Calculated properties

r²SCAN predicts that a (11-20) slab of rhombohedral Ti₂TaNbC₃ (space group R3m) (slab thickness = 6.2 Å) has an E_vac − EF of 3.49 eV.

rVV10 predicts that an atomically thin sheet of tetragonal ordered AuBr₀.₅I₀.₅ (space group P4₂cm) (1-layer-thick film) has a reciprocal of the direction-averaged inverse hole effective mass of 0.456 m_0.

r²SCAN predicts that a (001) slab of cubic IrSbTe (space group P2₁3) (slab thickness = 6.4 Å) has an E_vac − E_VBM of 4.90 eV.

PET-OMat-S (machine-learned potential) gives a neutral Mn-on-Co antisite (next to 2 Co, 4 Mn and 6 Ni) in Mn3Co4Ni5 (space group Amm2) (24-atom cell, from the pure elements) an E_form of 0.19 eV.

GGA-PBEsol gives tetragonal ordered Cs₀.₅K₀.₅Au (space group P4/mmm) a volume per atom of 33.0 Å³/atom.

GGA-PBEsol predicts that tetragonal Ti₂V₂GeSi (space group P4mm) has an electronic density of states near the Fermi level (within about 0.4 eV) of 0.581 states/eV per atom.

LDA gives a film with its surfaces parallel to the (110) planes of Zr₂NbAg (about 7 Å thick, with lithium in place of the outermost silver) a calculated band gap of 0.00 eV.

r²SCAN gives the (101) surface of MnAl (space group I41/amd) (6.6 Å film) an electronic density of states near the Fermi level (within about 0.2 eV) of 0.572 states/eV per atom, a spin polarization near EF of -36.03 % and a highest spin magnetic moment among all atomic sites of 3.825 μ_B.